* Ba1 O5 Ti2 [Pnma]: SOGGA11 calculated direct band gap 3.157 eV
* Ca1 Cd1 O6 S1 Zn1 [R3]: LMBJ (remark: doubtful: the cells may differ in a second way, such as a distortion that only some of them made, so their differences needn't come from the stated change) calculated direct band gap 4.587 eV
* H3 Li3 Mo1 O3 [R3]: DFT-PBEsol calculated direct band gap 2.877 eV
* F2 Se1 Th1 [Pmmn], with the lattice vectors of ThSF2: DD-r2SCANH calculated direct band gap 3.928 eV
* C2H6N10O2 [P-1], -1% biaxial strain in the (001) plane: r2SCAN+D3(BJ) calculated direct band gap 3.570 eV
* Cs1 Mg2 Na1 P2 [P4mm]: DFT-HSE06 calculated direct band gap 1.887 eV
* C3H3BrO2 [Cmc21], at 3 GPa: DD-r2SCANH calculated direct band gap 5.313 eV, median of the optical transition energies 11.91 eV
* Zn2SnSiO6 [R3], on the lattice of Zn2SnGeO6: GW (G0W0 from PBE) calculated direct band gap 3.247 eV